Compound & Case & Method & Remark & Result \\
\hline
hydroxyl-covered (0001) face of alpha-Al$_{2}$O$_{3}$ with 15.3 bridged OH groups/nm² & band of the antisymmetric Mo-F stretch of F bonded to Mo (4 modes per cell) at the reacting site before the step O-MoF5* + H2O → O-MoF4(OH)* + HF (earlier: MoF6 binds at O-H and loses F as HF), 1.4 nm² cell & rev-vdW-DF2 & - & mean length of the stretching bonds 1.896 Å \\
Si(001)-2×1 with all other surface sites capped by H & band of the Ge-Si stretch of SiH3 bonded to Ge (mixed with the motion of the slab's own bonds; one mode per cell) at the reacting site after the step SiH3Cl(g) → SiH3* + Cl* (at the two atoms of one dimer (bare Ge and bare Ge)), 2.4 nm² cell & r²SCAN+rVV10 & the product may have lower forms & mean length of the stretching bonds 2.379 Å; Cartesian force constant between the bond's two atoms (along the bond) 8.4 eV/Å² \\